Calculated properties

compound & space group & case & method & remark & result \\
\hline
Mn$_{2}$BaGe$_{2}$(1 0 1) surface & No. 139 & 3.8 Å thick layer & HISS & - & magnetic moment 1.60 μB per atom \\
NiPtW & No. 107 & - & MACE-MPA-0 (machine-learned potential) & without LO-TO splitting & highest zone-center phonon 214 cm⁻¹ \\
Mn$_{6}$MoTi$_{5}$ & No. 71 & - & PET-OMat-S (machine-learned potential) & - & formation energy -0.29 eV per atom \\
ZnCd$_{5}$S$_{4}$Te$_{2}$ & No. 156 & neutral missing S atom (site 2 of 4), 36-atom simulation cell, with respect to the elemental phases & PET-OMat-S (machine-learned potential) & - & formation energy 2.53 eV \\
Pd$_{7}$Ru & No. 225 & - & HLE17 & - & density of states within about 0.4 eV of the Fermi level 1.618 states/eV per atom \\
WV3Se8 & Cm & - & DFT (LDA) & - & density of states within about 0.4 eV of the Fermi level 0.645 states/eV per atom; largest spin moment on one atom 0.001 μB; spin polarisation near the Fermi level -1.31 % \\
D019 Co$_{3}$W & No. 194 & Hf substituting for W, sublattice concentration 1/6 & hybrid DFT (HSE06) & - & density of states within about 0.4 eV of the Fermi level 0.337 states/eV per atom; spin polarisation near the Fermi level 7.55 % \\
Zn$_{2}$AgLiPd$_{2}$Ba$_{2}$ & No. 6 & - & DFT-PBEsol & - & volume 23.7 Å³ per atom \\
MgKRbH$_{4}$ & No. 107 & neutral missing K atom, periodic cell with 63 atoms & DFT-PBEsol & - & mean outward shift of the defect site's first shell of neighbours 0.143 Å; largest shift of a host atom 0.207 Å \\
SrCuP & P-6m2 & Ba substituting for Sr, 1 in 8 & DFT-PBEsol & - & density of states within about 0.4 eV of the Fermi level 0.265 states/eV per atom \\
ScTeSe(0 1 0) surface & No. 63 & 21.7 Å thick layer & DFT-PBEsol & doubtful & density of states within about 0.2 eV of the Fermi level 0.547 states/eV per atom \\
Be$_2$CuGaS$_4$ (beryllium copper gallium sulfide) & I$\bar{4}$2m & - & DFT-PBEsol & - & static dielectric constant 9.0 \\
AlInMgO$_{4}$ & No. 8 & - & DD-RSH-CAM & - & computed widest gap near the Fermi level 5.848 eV; computed gap between filled and empty levels 5.848 eV \\
Al$_{4}$Ga$_{2}$As$_{5}$Sb & No. 8 & - & DFT-PBEsol & - & computed widest gap near the Fermi level 0.828 eV; computed gap between filled and empty levels 0.828 eV \\
ordered Zr$_{0.4}$Ti$_{0.6}$N & No. 71 & neutral Ti on the Zr site, periodic cell with 50 atoms & hybrid DFT (HSE06) & - & density of states within about 0.4 eV of the Fermi level 0.344 states/eV per atom \\
Ag$_{3}$Br$_{5}$ & No. 12 & - & PET-OMat-S (machine-learned potential) & - & volume 31.0 Å³ per atom \\